Simulation summary

Calculations on the surface reaction CH3C(NH)NH2_ads → CH3C(N)NH2_ads + H_ads on single-crystal Co(0001) with rev-vdW-DF2 (remark: this method missed its lab check) yield a forward barrier Ea,fwd, referenced to the adsorbed reactant of 0.77 eV and an energy of the activated complex relative to the reactant in the gas phase of -0.76 eV.
Calculations on H2O adsorbed on a full inhibitor layer of acetylacetone (enol) (bound by Hacac → C5H7O2* + ½ H2; 3.3 per nm²) on bare Mo(110) (1.54 nm² cell, gas at 10 Pa) with transition-state theory on optB88-vdW//r2SCAN+rVV10 (remark: r2SCAN+rVV10 missed its lab check on layers' densities and losses; includes a rearrangement of the surface; the reference surface relaxed to a lower form) yield a base-10 logarithm of the equilibrium fractional coverage of the intact adsorbate at 250 °C, without reactions of -11.1.
With rev-vdW-DF2//r2SCAN+rVV10, we obtain for the reaction WF5* + H2 → WHF4* + HF on amorphous Al2O3 with an OH density of 7.2 per nm², holding the product of O-H* + WF6 → O-WF5* + HF (1.11 nm² supercell) (remark: not checked against measurements; one patch of a glass that a learned potential made; the precursor's own reaction is doubtful; the slab has a lower form) a barrier height measured from the adsorbed state of 1.70 eV, an apparent activation energy relative to the separated reactants of 1.59 eV, a ΔE_rxn (separated reactants → adsorbed products) of 0.77 eV, an energy of the separated products relative to the separated reactants of 1.59 eV and an energy required to desorb the gaseous product of 0.82 eV.
With optB88-vdW//PBE0-D3(BJ), we obtain for the gas-phase reaction CH3CH2CH2CH3 → CH3CH2CH2 + CH3 (remark: not checked against measurements) a ΔHr(T = 298 K) of 358.3 kJ mol⁻¹.
Calculations on the reaction N-H* + MoCl5 → N-MoCl4* + HCl at a full inhibitor layer of 2,2,6,6-tetramethyl-3,5-heptanedione (enol) (bound by Hthd + NH2* → C11H19O2* + NH3; 1.7 per nm²) on NH2/NH-terminated amorphous Si3N4 (4.3 NH2/nm², 4.3 NH/nm²) (in-plane cell area 1.16 nm², pressure of the gas 10 Pa) with transition-state theory on r2SCAN+rVV10 (remark: not checked against measurements; a higher saddle may lie on the way; from a constrained structure, not a true saddle; its edge-sharing tetrahedra may be unusually reactive; one patch of a glass that a learned potential made; the slab has a lower form; with estimated vibrations) yield a log10 of the reaction probability per surface collision at 400 °C of -13.6.
With DFT (r2SCAN), we obtain for an H atom (of a hydroxyl; nearest O at 1.003 and 1.57 Å; its O has Ga at 1.89 Å (which has 4 O), Ga at 1.92 Å (4 O)) at interstitial H (charge -1; as a hydroxyl; nearest metals Ga at 2.3 Å, In at 2.4 Å, Ga at 2.4 Å, Ga at 2.6 Å and In at 3.0 Å) in InGaZnO4 in the amorphous state (remark: such values missed their lab check, which had only other elements; a learned potential made the glass; metals trap two of the electrons, and in HSE06 such forms are almost never as stable as charge +1; includes a lasting rearrangement of the glass) a nuclear quadrupole coupling constant C_Q of ²H of 0.178 MHz and a η (EFG) of 0.10.
Calculations on the reaction Si-H* + SiMe3(OEt) → Si-SiMe3* + EtOH (ligand exchange on a hydrogen-ended surface) on H-terminated Si(100)-(2×1) with one H per dimer atom (1.18 nm² surface cell) with rev-vdW-DF2//r2SCAN+rVV10 (remark: not checked against measurements) yield a ΔE‡ (from the adsorbed state) of 1.89 eV, a TS energy vs. separated reactants of 1.49 eV, a reverse barrier from the adsorbed products of 1.21 eV and an overall reaction barrier, maximum energy rise from any state to a subsequent state, including product desorption of 1.89 eV.
Calculations on Ti on Mo's site in 2H-MoSe2 (space group P63/mmc) with DD-RSH-CAM (remark: less sure for a partly filled d or f shell; a lower state may be missing; this method missed its lab check) yield a (0/-) defect level above the top of the valence band of 0.26 eV and a (0/-) defect level below the bottom of the conduction band of 1.13 eV.
With ωB97M-V/SMD//B3LYP-D4 with no outer waters, we obtain for the reaction [Bi(H2O)8]³⁺ + C2H3O2⁻ ⇌ [Bi(C2H3O2)(H2O)6]²⁺ + 2 H2O in aqueous solution (ligand, in any protonation state: acetate) (remark: this method missed its lab check; the method's mean absolute error on like measurements is 8.1 log units) a base-10 logarithm of the binding constant K at 25 °C of 12.3 and a standard Gibbs energy of reaction (ΔrG°) at 25 °C of -70.1 kJ mol⁻¹.
Calculations on the reaction O(surface) + F2(g) → 2 F(surface) + 1/2 O2(g) on fluorinated bixbyite In2O3(111), with 3.4 bridging F per nm², after replacing 1.1 O per nm² by 2 F each (1.78 nm² cell) with r2SCAN+rVV10 (remark: not checked against measurements) yield an average reaction energy from zero to this coverage of -4.70 eV.
With PBEsol on HSE06 geometries, we obtain for the Ti_Hf–H_i center in baddeleyite-type HfO2 (charge 0, spin 1/2, about C1 symmetry, nucleus: Hf with 7 O at 2.06 to 2.25 Å, 3.32 Å from the atom with the most spin) (remark: hardly checked against measurements for such a metal; the isotropic part lacks core polarization) an A_iso(¹⁷⁷Hf) of 13.2 MHz and a ¹⁷⁷Hf anisotropic hyperfine parameter b (A∥ = a + 2b) of -0.23 MHz.
Calculations on the gas-phase reaction SiF3(StBu) → SiF3 + StBu with a collision-limit estimate on PBE0-D3(BJ) (remark: not checked against measurements) yield a log10 of an upper bound on the high-pressure rate constant in s⁻¹ at 200 °C of -23.1, a log10 of an upper bound on the high-pressure rate constant in s⁻¹ at 300 °C of -15.7 and a log10 of an upper bound on the high-pressure rate constant in s⁻¹ at 400 °C of -10.5.
Calculations on gaseous Ga(OAc)2 (name: bis(acetato)gallium) with ωB97M-V without VV10//ωB97X-D3(BJ) yield a dipole moment μ of 1.53 D.
Calculations on the reaction B(CH3)3(g) → B(CH3)2* + CH3* (dissociative adsorption; B(CH3)2 goes to the C atom and CH3 to the Si atom) at an atom of a step's edge and the lower terrace's nearest (bare Si and bare C) on otherwise hydrogen-terminated 4H-SiC(000-1) surface with steps one bilayer high (2.62 nm² surface cell) with r2SCAN+rVV10 yield a d(B-C) of the new bond, product of 1.62 Å and a d(C-Si) of the new bond, product of 1.87 Å.
With RPBE, we obtain for cubic Ge (space group #227) (relaxed (111)[11-2] shear, constant hydrostatic P = 8 GPa, stress and strain measured from the pressurized state) a true shear stress τ at γ = 1.4% of 0.59 GPa, a true shear stress τ at γ = 3.5% of 1.41 GPa, a true shear stress τ at γ = 7% of 2.60 GPa, a true shear stress τ at γ = 10.5% of 3.49 GPa, a true shear stress τ at γ = 14% of 4.05 GPa and a true shear stress τ at γ = 17.5% of 4.38 GPa.
With ωB97M-V/C-PCM//B3LYP-D4, we obtain for Ta–O scission by 2 HF(aq) in the TaO(OH)2-OTaO(OH)2 cluster representing Ta2O5 (3 more waters included explicitly, 1 mol dm⁻³ etchant with its components already associated, metal first takes up the new ligand) (remark: this method missed its lab check; the metal has fewer neighbors than in many solids, so may react far more easily than its film; the metal may hold too few waters; ωB97M-V's barriers on metals are below measured ones; forms with a further bridge, which can be much lower, were left out) an effective activation Gibbs energy at 25 °C (maximum rise above the lowest preceding minimum, reactants included) of 95.4 kJ mol⁻¹ and a lg(k/s⁻¹) per bond from Eyring theory at 25 °C and c(preassociated etchant) = 1 mol/L of -3.9.
Calculations on the bond-breaking step that turns adsorbed CoH(PF3)2 into adsorbed Co(PF3)2 plus hydrogen adatom on Co/Si-terminated CoSi(100) with harmonic transition-state theory on RPBE//rev-vdW-DF2 (remark: a bond is so stretched that an adsorbate may be little more than its pieces) yield a log10 of the reverse rate coefficient in s⁻¹ per surface site at 300 °C, for unit coverages of the reacting species of 10.1.
With DFT (LDA), we obtain for Y,Ta-codoped polar orthorhombic ZrO2 (Pca2₁) with 6.25% Y and 6.25% Ta on the cation sites (ε = -2% (biaxial), (001) film, Zr28Y2Ta2O64 SQS supercell, uniform P reversal, oxygen moving across the cation planes via a Pbcm structure) (remark: not checked against measurements) a polarisation switching barrier of 121.3 meV per formula unit, an E_reversed − E_initial (dopants fixed in place) of -0.5 meV per formula unit and a spontaneous polarization Ps (half the switched charge along c) of 66.3 μC/cm².
Calculations on an O atom (bonded to 3 Ga; 3.14 Å from the defect) at interstitial H (charge -1; as H on metal; nearest metals Ga at 1.6 Å, Zn at 1.8 Å, Ga at 2.9 Å, Ga at 3.2 Å and Zn at 3.2 Å) in amorphous gallium zinc oxide with an atomic Ga:Zn ratio of 2:1 with DFT (r2SCAN) (remark: such values missed their lab check; a learned potential made the glass; usually not the lowest form at this charge; includes a lasting rearrangement of the glass) yield a ¹⁷O NMR quadrupolar coupling parameter C_Q of 5.11 MHz and a η (EFG) of 0.36.
Calculations on Si-N bond scission by aqueous HF in Si(NHSiH3)F2-NHSiH3 (a model cluster for Si3N4) (extra explicit waters: 3, etchant: 1 M, mechanism: associative, path: alternative to the lowest found) with r2SCAN-D4/SMD//B3LYP-D4 (remark: this method missed its lab check; ωB97M-V's Si-N barriers are far below those from measured etch rates) yield an effective activation Gibbs energy at 25 °C (maximum rise above the lowest preceding minimum, reactants included) of 33.5 kJ mol⁻¹.
With DFT (r2SCAN), we obtain for one added water molecule (whole or as two hydroxyls) in amorphous In-Ga-Zn oxide (In:Ga:Zn = 5:1:6) (at a site beside a void where it rests at charge 0 as two hydroxyls, with O bonded to In at 2.16 Å, In at 2.23 Å, Zn at 2.42 Å, and O bonded to In at 2.17 Å, Zn at 2.19 Å, In at 2.25 Å, Fermi level at the conduction band minimum, against water vapour) (remark: a learned potential made the glass; not checked against measurements, and a related check on crystals missed; without dispersion; one site in one model) an E_f (q = 0) of -1.08 eV.
Calculations on P_Ni in cubic NiAl (space group #221) with LAK + defect scattering theory (remark: not checked against measurements) yield a dρ_0/dc (c → 0) of 8.52 μΩ cm per at.%.
Calculations on gaseous Si(OH)2(OEt)⁺ (singlet, cation of: ethoxodihydroxosilicon) with ωB97X-D3(BJ) yield a Si partial atomic charge (Hirshfeld) of 0.87 e, a Hirshfeld q(OH) per ligand of 0.01 e and a Hirshfeld partial charge of the ethoxo group of 0.11 e.
With r2SCAN+rVV10, we obtain for a vacuum-separated Hf0.5Zr0.5O2 (001) slab containing 8 cation layers and constructed from the monoclinic structure (space group P21/c) (alternating planes of hafnium and zirconium, lateral lattice allowed to relax, areas as originally cut, pristine surfaces) (remark: not checked against measurements) a bond length averaged over cation layer 1 counting inward from the surface with the higher vacuum level E_vac of 2.054 Å, a bond length averaged over cation layer 2 counting inward from the surface with the higher vacuum level E_vac of 2.115 Å, a bond length averaged over cation layer 3 counting inward from the surface with the higher vacuum level E_vac of 2.121 Å, a bond length averaged over cation layer 4 counting inward from the surface with the higher vacuum level E_vac of 2.122 Å, a bond length averaged over cation layer 5 counting inward from the surface with the higher vacuum level E_vac of 2.124 Å and a bond length averaged over cation layer 6 counting inward from the surface with the higher vacuum level E_vac of 2.119 Å.